Calculated properties

According to r²SCAN on HSE06 geometries, the Al vacancy paired with Ge substituting for Al in alpha-Al2O3 (charge -1, spin 1/2, about C1 symmetry, nucleus: Al with 6 O at 1.84 to 1.99 Å, 1.99 Å from the atom with the most spin) (remark: the isotropic part lacks core polarization) has a ²⁷Al isotropic hyperfine coupling constant of -12.4 MHz and a b(²⁷Al) = (A∥ − A_iso)/2 of 0.70 MHz.